Calculated properties

| Formula | Functional | Remark | log10(k_1/s⁻¹), forward step, T = 200 °C | log10(k_1/s⁻¹), forward step, T = 300 °C | log10(k_1/s⁻¹), forward step, T = 400 °C | log10 of the reverse rate coefficient in s⁻¹ per surface site at 300 °C, for unit coverages of the reacting species | log10 of the reactive sticking coefficient at 300 °C |
|---|---|---|---|---|---|---|---|
| elementary step SiF3CH3* + * → CH3* + SiF3* on Si-terminated TaSi2(10-12) | harmonic transition-state theory on r2SCAN+rVV10//rev-vdW-DF2 | the same calculation in rev-vdW-DF2 missed its lab check on barriers | -6.0 | -3.0 | -1.0 | -5.1 | -15.8 |